Within PBEsol, Nb4Ta3C2N5 in #156 is found to have an elastic constant C33 of 824.0 GPa, an elastic constant C44 of 192.9 GPa and a νH of 0.235.
Within HSE06, a cobalt dopant on an aluminum site in delafossite AlCuO2 in #166 (substitution level 1/16) (remark: doubtful: it includes the strain energy of another functional's geometry) is found to have a substitutional energy of 4.2 eV.
Within PBEsol, InAg5Au6(001) in #71 (d_slab = 12.2 Å) is found to have an electron work function of 4.7 eV.
A neutral Ti vacancy in Ga2Ti2O7 in P21/c (44-atom cell, from the pure elements) was studied in HSE06 (remark: doubtful: it includes the strain energy of another functional's geometry), where its energy of formation equals 13.6 eV.
A tin dopant on a sulfur site in stannite ZnCu2GeS4 (substitution level 1/16) was studied in r2SCAN+rVV10, where its substitutional energy equals 2.9 eV.
Within HSE06, ordered PbSe0.75Te0.25 in #11 is found to have a minimum nearest-neighbour distance of 3.053 Å.
ordered Cs0.5Rb1.5CuAs in #6 was studied in PET-OMat-S (machine-learned potential), where its Voigt–Reuss–Hill shear modulus equals 7.61 GPa, its Young's modulus (Voigt–Reuss–Hill average) equals 19.80 GPa and its νH equals 0.301.
The (001) surface of Pd6NiIn5 in Immm (19.4 Å film) was studied in HSE06, where its calculated Eg equals 0.0 eV.
Within HSE06, Cs4HClBr2 in #10 is found to have a calculated largest eigenvalue gap in the neighborhood of the Fermi level of 4.191 eV and a calculated HOMO-LUMO gap of 4.191 eV.
Within HSE06+SOC, a phosphorus dopant on a sulfur site (1-fold site) in Bi2OS2 in #129 (dopant: P, 25%) (remark: doubtful: the moment doesn't fit the electron count, so bands are partly filled on this k-mesh) is found to have a calculated HOMO-LUMO gap of 0.000 eV, a total spin magnetic moment of the cell of 0.860 μB, a largest on-site spin moment of 0.337 μB and a largest magnitude of the atomic orbital moment μL of 0.046 μB.
Within LDA, ordered Hg0.4Zn0.6S(100) in #44 (d_slab = 7.8 Å) (remark: doubtful: it includes the strain energy of another functional's geometry) is found to have an E_surf of 0.5 J/m².
Li2KAs(010) in #59 (d_slab = 9.9 Å) was studied in TASK, where its VBM depth below vacuum equals 2.8 eV.
A 2D form of B2S2O9 in #5 (3-layer stack) was studied in HSE06+D3, where its E_vac − E_CBM equals 1.6 eV.
Within r²SCAN, a neutral Sc vacancy (8-fold site) in Sc5As3 in P63/mcm (48-atom cell, Sc-rich) is found to have an energy of formation of 0.7 eV.
Within rMS-RPBEl, WRh5 in P-62m (remark: doubtful: it includes the strain energy of another functional's geometry) is found to have an enthalpy of formation of -0.2 eV atom⁻¹.
Within evGW0@r2SCAN, a gallium dopant on a tin site (site 2 of 2) in TaBiSn2O6 in #146 (substitution level 1/8) is found to have a calculated largest eigenvalue gap in the neighborhood of the Fermi level of 1.936 eV and a calculated HOMO-LUMO gap of 1.936 eV.
Within r2SCAN+SOC, In2PtCa8(001) in #12 (d_slab = 20.2 Å) is found to have an electron work function of 2.9 eV.
Within r2SCAN+rVV10, a neutral missing boron atom (next to 2 B and 8 Fe) in CoFe6MnB4 in #35 (36 atoms per supercell) is found to have a density of states N(E) averaged over approximately EF ± 0.4 eV of 0.515 states/eV per atom, a spin polarization near EF of -33.83 %, a total spin magnetic moment of the cell of 55.36 μB and a largest on-site spin moment of 2.807 μB.
NbTaTi in #156 was studied in HSE06, where its density of states N(E) averaged over approximately EF ± 0.4 eV equals 1.069 states/eV per atom.
Within PBEsol, a zinc dopant on a copper site in CuCoTi in #129 (substitution level 1/8) is found to have a density of states N(E) averaged over approximately EF ± 0.4 eV of 0.794 states/eV per atom and a largest on-site spin moment of 0.392 μB.
AgCsS3(110) in #15 (d_slab = 10.3 Å) was studied in r2SCAN+D3(BJ) (remark: doubtful: a label or description may not fit the structure that was computed), where its VBM depth below vacuum equals 4.9 eV.
Within r²SCAN, a gold dopant on a cobalt site (9-fold site) in ZnCoZr in #157 (substitution level 1/9) (remark: doubtful: the run may have ended in a false, metastable or unconverged electronic or spin state) is found to have a spin polarization near EF of -9.09 %, a total spin magnetic moment of the cell of 1.817 μB and a largest on-site spin moment of 1.151 μB.
The (010) surface of RhAsP in P21/c (11.8 Å film) was studied in r²SCAN, where its E_vac − E_CBM equals 5.0 eV.
RhCr(100) in #65 (d_slab = 11.4 Å) was studied in LDA, where its electron work function equals 5.1 eV.
Within PBEsol, K2NaBi in P63/mmc is found to have a Voigt–Reuss–Hill shear modulus of 8.92 GPa, a Young's modulus (Voigt–Reuss–Hill average) of 21.97 GPa, an elastic constant C11 of 28.73 GPa, an elastic constant C12 of 8.85 GPa, an elastic constant C13 of 5.79 GPa and an elastic constant C33 of 25.17 GPa.
ZnAuPdSc in #216 was studied in HSE06, where its density of states N(E) averaged over approximately EF ± 0.2 eV equals 0.373 states/eV per atom and its average Fermi velocity equals 8.643 10⁵ m/s.
Within r²SCAN, K2RbCl3(010) in #71 (d_slab = 9.5 Å) is found to have a VBM depth below vacuum of 6.4 eV.
A ruthenium dopant on a silicon site in Ba3SiO5 in #140 (substitution level 1/4) was studied in LDA, where its total spin magnetic moment of the cell equals 2 μB and its largest on-site spin moment equals 1.159 μB.
Within r2SCAN+D3(BJ)-ATM, Pd4Sc2LaMg(11-20) in #166 (d_slab = 9.1 Å) is found to have a density of states N(E) averaged over approximately EF ± 0.2 eV of 0.622 states/eV per atom.
ordered InAs0.5Sb0.5 in #12 was studied in PET-OMAD-S (machine-learned potential), where its mean atomic volume equals 25 Å³ per atom.
A neutral copper-on-gallium antisite in Ga3Cu2La in #191 (36 atoms per supercell) was studied in r²SCAN, where its density of states N(E) averaged over approximately EF ± 0.4 eV equals 0.301 states/eV per atom.
Within r²SCAN, AuO in #15 is found to have a mean atomic volume of 16 Å³ per atom.